Q: What does r2SCAN meta-GGA give for titania (TiO2) (Pn-3m, no. 224)?
A: The calculated energy band gap is 3.25 eV.
Experiment gives TiO2 (phase not stated) a band gap of 3.2 eV (pure).